Calculations on Ge in place of Si at the interface of WSi2(110) on Si(111) (0.49×10¹⁴ per cm²) with r²SCAN (remark: an idealized interface; this method failed its lab check) yield an n-SBH shift relative to the undoped interface of 0.00 eV.
Calculations on In in place of Ga at the interface of Pd(001) on GaAs(001) (1.56×10¹⁴ per cm²) with HSE (remark: a coarse k-mesh; an idealized interface; the same calculation in r2SCAN failed its lab check on Si and Ge) yield an n-SBH shift relative to the undoped interface of 0.02 eV.
With HSE, we obtain for Ti₅Si₃(0001)/Si(111), H interstitial at the interface (1.95·10¹⁴ at./cm²) (remark: an idealized interface; the same calculation in r2SCAN failed its lab check) an n-SBH shift relative to the undoped interface of -0.07 eV.
With r²SCAN, we obtain for Ge substituting for Si at the CoSi₂(110)/Si(110) interface (1.59·10¹⁴ at./cm²) (remark: an idealized interface; this method failed its lab check) an n-SBH shift relative to the undoped interface of 0.00 eV.